DFT results

GdY3Al4O12 in Pm, on the lattice of GdY3Sc4O12 by DFT-HSE06 => reciprocal of the direction-averaged inverse hole effective mass 1.077 m_e, maximum site-projected spin moment 6.957 Bohr magnetons
In3Ag12Fe in P4/mmm, #123 by mBEEF (remark: doubtful: it includes the strain energy of another functional's geometry) => E_f 0.02 eV per atom
C5Ge4Si7 in Pm, #6 by GFN1-xTB (tight binding) => V/N 15.5 Å3/atom
AlHf2 in I4/mmm, #139 by PET-OMat-S (machine-learned potential) => lowest optical-branch frequency at the BZ center (negative for an imaginary mode) 129.1 cm^-1
CoPdAu2In in P3m1, +2% uniaxial strain along [0001] by PET-OMat-S (machine-learned potential) => strain-induced change in total energy 2.822 meV atom⁻¹, σ (uniaxial, tension positive) 2.272 GPa
MoZr2Si2 in P4/mbm, #127 by DFT-r2SCAN => unit-cell parameter a 6.714 Å, cell parameter along the c axis 3.799 Å, calculated density 6.487 g/cm3, mean NN distance 2.564 Å
K2CP2 in I4/mmm by DFT-HSE06 (remark: doubtful: it relaxed to a cell whose proportions differ from the given one's by over 8%) => V/N 40.2 Å3/atom
PtPd4RuSi3 in Amm2, #38 by DFT-HSE06 => E_f -0.77 eV per atom
CrNi3S4 in P-43m by PET-OMat-S (machine-learned potential) => V/N 17.5 Å3/atom
Al9PdAg5 in R3, #146, (10-10) in-plane biaxial strain of +1.2% by DFT-r2SCAN => cell parameter along the c axis 16.09 Å, calculated density 5.616 g/cm3, mean NN distance 2.571 Å, shortest Ag nearest-neighbour distance 2.570 Å, distance from silver to the furthest atom in its first coordination sphere 3.169 Å, out-of-plane strain normal to (10-10) -1.049 %
BaIn4Sb2 in C2/m, +0.75% shear strain between [001] and [010] by DFT-PBEsol => calculated band gap Eg 0.00 eV
Ga2ZnMg6 in P-62m, #189 by MS2 (remark: doubtful: it includes the strain energy of another functional's geometry) => E_f -0.10 eV per atom
BeLi2SiTe4 in P1, #1 by DFT-HSE06 => reciprocal of the direction-averaged inverse hole effective mass 0.594 m_e
HfZr2Rh3 in Immm, -0.5% biaxial strain in the (001) plane by DFT-PBEsol => average DOS within approximately ±0.2 eV of the Fermi level 0.451 states/eV per atom, strain-induced change in total energy 0.861 meV atom⁻¹, average of the two in-plane principal stresses (tension taken as positive) -1.511 GPa
TaNbMo12 in R-3 by DFT-HSE06 => average DOS within approximately ±0.4 eV of the Fermi level 0.412 states/eV per atom
RuCo8 in I4/mmm, #139 by HSE12s (remark: doubtful: the cell isn't fully relaxed) => V/N 12.7 Å3/atom